Simulation summary

Task: estimate the GGA-PBEsol result for NaLiIn2Te4 (sodium lithium indium telluride) (space group I-4) (shear strain of +1.5% between the [001] and [100] directions) (remark: without LO-TO splitting).
Answer: maximum zone-center phonon frequency (no LO-TO splitting) 276 cm-1

Task: estimate the HSE06 hybrid DFT result for intermetallic Ba3Y (space group P-6m2) (remark: without LO-TO splitting).
Answer: maximum zone-center phonon frequency (no LO-TO splitting) 101 cm-1

Task: estimate the PET-OMAD-S (machine-learned potential) result for intermetallic PdAuZn (space group I4mm) (+1.5% biaxial strain parallel to (001)) (remark: without LO-TO splitting).
Answer: maximum zone-center phonon frequency (no LO-TO splitting) 196 cm-1

Task: estimate the DFT-LDA result for strontium thioaluminate (SrAl2S4) (space group I422).
Answer: cell volume per atom 22 Å^3/atom

Q: What does PBEsol+D3(BJ) give for LiMgP (lithium magnesium phosphide) (space group R-3m)?
A: The bulk modulus is 57 GPa.

Q: What does HSE06 hybrid DFT give for Cd2SiS4 (space group I-42m) (at the lattice parameters of Hg2SiS4)?
A: The calculated bandgap energy is 3.2 eV.

Task: estimate the PET-OMat-S+D3(BJ) (machine-learned potential) result for RbIrSe2 (rubidium iridium selenide) (space group R-3m).
Answer: elastic constant C44 32.08 GPa, Poisson's ratio (Hill) 0.258, longitudinal sound speed in the polycrystalline material 3.704 km s⁻¹, polycrystalline transverse sound velocity 2.115 km s⁻¹ and elastic Debye temperature θ_D 243.8 K

Q: What does r2SCAN+SOC give for intermetallic Cd2HfZn3 (space group P4/mmm) (at the lattice parameters of Mg2HfZn3)?
A: The calculated bandgap energy is 0.0 eV.

Q: What does MACE-MPA-0 (machine-learned potential) give for Pd2NiSn (space group P4/mmm)?
A: The elastic constant C44 is 71.76 GPa, the Poisson's ratio (Hill) is 0.316, the longitudinal sound speed in the polycrystalline material is 4.619 km s⁻¹, the polycrystalline transverse sound velocity is 2.394 km s⁻¹ and the elastic Debye temperature θ_D is 320.5 K.

Task: estimate the GGA-PBEsol result for intermetallic HfPtNiAl (space group F-43m) (remark: without LO-TO splitting).
Answer: maximum zone-center phonon frequency (no LO-TO splitting) 256 cm-1

Q: What does HSE06 hybrid DFT give for In3NSb2 (space group P3m1)?
A: The cell volume per atom is 28 Å^3/atom.

Task: estimate the MACE-MPA-0 (machine-learned potential) result for BaSrZn2O2S2 (space group P3m1).
Answer: cell volume per atom 21 Å^3/atom

Task: estimate the GGA-PBEsol result for YRhH6 (yttrium rhodium hydride) (space group R-3m).
Answer: formation energy -0.5 eV per atom

Task: estimate the HSE06 hybrid DFT result for Nb3CrC4 (space group Pm-3m) (+1% biaxial strain in the (001) plane).
Answer: lowest q = 0 optical phonon frequency ν_opt (minus sign if imaginary) 197.0 cm-1

Q: What does GGA-PBEsol give for LaNi2As2 (lanthanum nickel arsenide) (space group P-3m1)?
A: The formation energy is -0.7 eV per atom.

Q: What does PBEsol on HSE06 bands with spin–orbit coupling give for MgZn2N2 (space group P-3m1)?
A: The one-third of the trace of the electron mobility tensor at room temperature is 769.8 cm²/(V s), the basal-plane electron mobility at room temperature is 740.2 cm²/(V s), the μ_n (∥ c, T = 300 K) is 828.8 cm²/(V s), the average electron mobility μ_e parallel to the strain plane at room temperature is 740.2 cm²/(V s) and the electron mobility μ_e normal to the strain plane at room temperature is 828.8 cm²/(V s).

Task: estimate the GGA-PBEsol result for CsCd2BO3Cl2 (space group R32).
Answer: formation energy -1.7 eV per atom

Q: What does r2SCAN meta-GGA give for Ba2IrNiO6 (barium iridium nickel oxide) (space group Fm-3m) (+1% biaxial strain parallel to (001))?
A: The cell volume per atom is 13 Å^3/atom.

Task: estimate the r2SCAN+SOC result for intermetallic BaPdCuGa (space group R3m).
Answer: electronic DOS in a window of about ±0.2 eV centered on the Fermi energy 0.598 states/eV per atom and average electron speed at the Fermi level 5.285 10⁵ m/s

Q: What does r2SCAN meta-GGA give for intermetallic Pt5Au (space group P4/mmm)?
A: The density is 20.74 g/cc, the ⟨d_NN⟩ is 2.780 angstrom, the lattice parameter a is 2.801 angstrom, the lattice parameter c is 11.96 angstrom and the Au-site bond length averaged over the 12 nearest neighbours is 2.852 angstrom.

Task: estimate the r2SCAN meta-GGA result for Mn2AlGe (manganese aluminum germanide) (space group I4mm) (uniaxially strained by +2% along [110], zero transverse strain) (remark: doubtful: the average over energy may be far from the value at the Fermi level itself, and can even change the other way).
Answer: electronic DOS in a window of about ±0.2 eV centered on the Fermi energy 0.609 states/eV per atom

Task: estimate the PET-MAD-S 1.6 (machine-learned potential) result for CaAl2B2O7 (space group R32) (remark: without LO-TO splitting).
Answer: maximum zone-center phonon frequency (no LO-TO splitting) 1256 cm-1

Task: estimate the r2SCAN meta-GGA result for MgCdHg2Se4 (magnesium cadmium mercury selenide) (space group I-42m) (uniaxially strained by +1.6% along [100], zero transverse strain) (remark: without LO-TO splitting).
Answer: maximum zone-center phonon frequency (no LO-TO splitting) 266 cm-1

Q: What does TASK give for NaLiBe2Bi2 (space group P-3m1) (remark: doubtful)?
A: The electron effective mass is 0.17 m_0.

Q: What does r2SCAN+D4 give for Ga3TeSe2 (space group Cm) (+0.5% biaxial strain parallel to (001))?
A: The calculated bandgap energy is 1.2 eV.

Task: estimate the HSE06 hybrid DFT result for Hf2AlC MAX phase (space group P6_3/mmc).
Answer: calculated bandgap energy 0.0 eV

Task: estimate the DFT-LDA result for SnGeO2 (space group P4mm) (-4.5% biaxial strain in the (001) plane).
Answer: cell volume per atom 14 Å^3/atom

Q: What does GGA-PBEsol give for HfRh2Co (space group P4/mmm)?
A: The lowest q = 0 optical phonon frequency ν_opt (minus sign if imaginary) is 135.2 cm-1.

Task: estimate the HSE06 hybrid DFT result for NiAs-type magnesium selenide (space group P6_3/mmc).
Answer: calculated E_g (direct) 3.433 eV
Experiment gives MgSe (zincblende, F-43m) a band gap of 4.0 eV.

Task: estimate the HSE06 hybrid DFT result for Au2ZnSiTe4 (space group I-4).
Answer: formation energy -0.2 eV per atom

Task: estimate the DD-RSH-CAM result for Cs2Zn2SnTe4 (space group C2/m).
Answer: calculated E_g (direct) 1.803 eV

Q: What does r2SCAN meta-GGA give for Zr2O (zirconium oxide) (space group P-3m1)?
A: The electronic DOS in a window of about ±0.2 eV centered on the Fermi energy is 0.280 states/eV per atom, the average electron speed at the Fermi level is 5.913 10⁵ m/s, the Voigt–Reuss–Hill shear modulus is 97.21 GPa, the VRH Young's modulus is 245.4 GPa, the elastic constant C11 is 311.1 GPa and the elastic constant C12 is 90.53 GPa.